## C replacing O near the interface of an amorphous HfO₂ layer on amorphous InGa₃Zn₂O₈, 6.8 Å from interface 2 on the amorphous InGa₃Zn₂O₈ side
r2SCAN meta-GGA results
remark: one site in one model; one charge is only metastable; the glass itself may hold the carrier; includes a wider rearrangement of the stack; the same calculation in HSE06 missed its lab check
+2/+1 CTL referenced to the VBM of amorphous InGa₃Zn₂O₈: 2.61 eV

## extra O atom at an interstitial site near the amorphous Al₂O₃/amorphous InGa₃Zn₂O₈ interface, located 2.2 Å from interface 1 within a-InGa₃Zn₂O₈, at q = +2 bonded to 1 Al + 1 In + 1 Zn, at q = -2 bonded to 2 Al + 1 Ga + 1 Zn
HSE06 hybrid DFT results
remark: one site in one model; the glass itself may hold the carrier; includes a wider rearrangement of the stack; the defect moves or rebonds away from this site; not converged with the cell's size; its depth differs with its charge; this method missed its lab check
0/-2 CTL referenced to the VBM of amorphous InGa₃Zn₂O₈: 2.07 eV
separation between the amorphous InGa₃Zn₂O₈ conduction-band edge and the 0/-2 trap level, E_C − E_t: 0.79 eV
0/-2 CTL referenced to the VBM of amorphous Al₂O₃: 1.82 eV
separation between the amorphous Al₂O₃ conduction-band edge and the 0/-2 trap level, E_C − E_t: 3.62 eV